{"compound": "zinc-blende gallium phosphide", "system": "complex formed by a silicon dopant on a gallium site and a nitrogen dopant on a phosphorus site, charge -1, Cs symmetry, local vibrational mode: the 3rd highest of 8, in a phonon gap", "method": "RPBE at r2SCAN's lattice", "remark": "its lab check passed, but had no case like this", "harmonic wavenumber for a supercell of 64 lattice sites with single-k-point sampling [1/cm]": 313}
{"compound": "Pbcn ZrO2 (111) slab in vacuum (3 cation layers)", "system": "hkl relative to a 5.0 Å × 5.6 Å × 5.2 Å cell, unpassivated", "method": "one-shot HSE06 on r2SCAN+rVV10 orbitals and geometries", "remark": "this method missed its lab check; the Pbcn crystal isn't quite a minimum; it may have no barrier to the lower form; only metastable; the k-mesh can miss a band edge", "IE from the bulk valence band edge (higher-E_vac face) [eV]": 8.42, "bulk-based ionization potential (IP) of the surface with lower E_vac [eV]": 7.97}
{"compound": "cubic AlSb (aluminum antimonide)", "space_group": "F-43m", "system": "interstitial zinc at the 30° Shockley partial with an antimony core, Burgers vector 1/6⟨112⟩, line along ⟨110⟩, glide plane (111), core structure: glide set, with its core atoms paired along the line, one defect per 17.5 Å of line", "method": "HSE06 on r2SCAN geometries", "remark": "the same calculation in r2SCAN missed its lab check in Si", "binding energy to the dislocation (positive = attractive) at a Fermi level 0.14 eV above the VBM [eV]": 0.74, "binding energy to the dislocation (positive = attractive) at a Fermi level 1.01 eV above the VBM [eV]": 1.44}
{"compound": "cubic CoAl (cobalt aluminide)", "space_group": "Pm-3m", "system": "Ar(i) diffusion, at the top of the highest barrier on the 3D diffusion pathway, 3 Co and 2 Al neighboring Ar", "method": "DFT (r2SCAN)", "remark": "run without spin, though r2SCAN would give the crystal moments", "shortest argon-cobalt distance [Å]": 1.95, "shortest argon-aluminum distance [Å]": 2.09, "distance from Ar to the nearest ideal Co lattice site [Å]": 1.36, "jump length λ of the argon atom [Å]": 1.20}
{"compound": "BN", "space_group": "F-43m", "system": "Cr migration by the interstitial mechanism, path: the lowest for long-range travel, charge +2", "method": "DFT (PBEsol)", "remark": "not checked against measurements", "ΔP_min, lowest principal value of the transition-state elastic dipole tensor less the orientational average of the ground-state one (P > 0 for expansion) [eV]": -19.9, "ΔP_2 (ΔP_1 ≤ ΔP_2 ≤ ΔP_3), principal values of the saddle-point elastic dipole minus the orientation-averaged ground-state dipole, positive = expansive [eV]": -5.0, "max. principal value of the migration dipole tensor, transition state minus orientational average of the ground state (> 0 for expansion) [eV]": 33.5}
{"compound": "wurtzite aluminum nitride", "system": "platinum dopant on an aluminum site, total spin moment of 2 μB in the +1 charge state and 3 μB in the 0 charge state", "method": "HISS", "mass-weighted atomic displacement between the relaxed +1 and 0 charge states [amu^½ Å]": 3.12, "maximum displacement of any atom between the q = +1 and q = 0 geometries [Å]": 0.26}
{"compound": "amorphous In-Ga-O with In:Ga = 1:1", "system": "mean spectrum of 8 random O atoms, pristine structure from quench run 5, 1 eV line broadening, absolute energy scale set by the measured peak of ZnO", "method": "r2SCAN with half a core hole", "remark": "not checked against measurements; a learned potential made the glass", "O K-edge σ_abs at peak 1 of 2 [Mb]": 0.85, "σ_peak (O K-edge, 2nd of 2 peaks) [Mb]": 0.92}
{"compound": "B–O bond cleavage in B(OH)2-OSi(OH)3 (a borosilicate glass cluster model) by H3PO4 in aqueous solution", "system": "extra explicit waters: 4, etchant: 1 M, mechanism: associative", "method": "B3LYP-D4/C-PCM", "remark": "this method missed its lab check", "Gibbs free energy at 25 °C of the upper point relative to the lower point (points taken from the ωB97M-V barrier) [kJ mol⁻¹]": 40.9}
{"compound": "amorphous Ga-Zn-O with Ga:Zn = 1:1", "system": "Ga atom (bonded to 4 O; 3.05 Å from the defect) at an O vacancy (charge +2; the missing O was bonded to 2 Ga and 1 Zn; nearest metals Ga at 3.0 Å, Zn at 3.0 Å, Ga at 3.0 Å, Ga at 3.0 Å and Ga at 3.7 Å)", "method": "DFT (r2SCAN)", "remark": "such values missed their lab check; a learned potential made the glass; includes a lasting rearrangement of the glass; the sign means little, as η is near 1", "gallium-71 quadrupolar coupling C_Q [MHz]": 24.6, "quadrupolar asymmetry parameter η_Q": 0.90}
{"compound": "chlorinated α-Al2O3(0001) surface: 5.1 terminal Cl per nm², 5.1 bridging OH per nm²", "system": "reaction O-H* + InMe3 → O-InMe2* + CH4 (first ligand exchange), in-plane supercell area of 1.37 nm²", "method": "HSE06-D3(BJ)//r2SCAN+rVV10", "calculated thin-slab band gap with surface states for the starting surface [eV]": 6.88, "highest occupied level of the slab relative to the vacuum level before the reaction [eV]": -9.46, "slab LUMO energy relative to vacuum before the reaction step [eV]": -2.58, "calculated E_LUMO − E_HOMO of the thin slab after the step (surface states counted, any volatile product removed) [eV]": 5.50, "highest occupied level of the slab relative to the vacuum level after the reaction and removal of any gaseous product [eV]": -8.33, "lowest unoccupied orbital energy of the slab on the vacuum scale after the step, once any gaseous product has left [eV]": -2.82}
{"compound": "amorphous SiO2 with 4.1 × 10¹⁴ F atoms/cm²", "system": "etch step (*O)3SiF + HF(g) + NH3(g) → (*O)2SiF2 + *OH + NH3(g) (HF breaking the Si-O back bond, with NH3 as the proton's relay), 1.45 nm² slab cell, reaction at the Si with starting bonds of 1.56 Å to F and 1.61, 1.62 and 1.64 Å to O, of which the 1.64 Å one is cleaved", "method": "HSE06-D3(BJ)//r2SCAN+rVV10", "remark": "one edge is a state of the slab's back; one patch of a glass that a learned potential made; one site of one small amorphous model; the surface is metastable, as it has a lower form", "calculated electronic band gap of the thin slab prior to the step, with surface states included [eV]": 7.63, "highest occupied level of the slab relative to the vacuum level before reaction [eV]": -9.82, "lowest unoccupied level of the slab relative to the vacuum level before reaction [eV]": -2.19, "calculated post-step slab gap (thin slab, incl. surface states, free of gaseous products) [eV]": 7.66, "highest occupied energy level of the slab relative to vacuum after the reaction step and removal of any gaseous product [eV]": -9.86, "lowest unoccupied orbital energy ε_LUMO of the slab relative to E_vac (post-step, any volatile product removed) [eV]": -2.20}
{"compound": "Ge(100)-(2×1), with one H on each dimer atom", "system": "etch step (*Ge)2(*GeH)Ge(OH) + H2O(g) + NH3(g) → (*Ge)(*GeH)Ge(OH)2 + *GeH + NH3(g) (H2O breaking the Ge-Ge back bond, with NH3 as the proton's relay), 1.28 nm² cell", "method": "transition-state theory on rev-vdW-DF2//r2SCAN+rVV10", "remark": "r2SCAN+rVV10 missed its lab check on barriers; a barrierless path may exist", "log₁₀ of the surface reaction rate constant k (s⁻¹) from the adsorbed state at 25 °C": -15.8, "log₁₀ of the surface reaction rate constant k (s⁻¹) from the adsorbed state at 250 °C": -4.4, "log₁₀ of the surface reaction rate constant k (s⁻¹) from the adsorbed state at 600 °C": 1.8}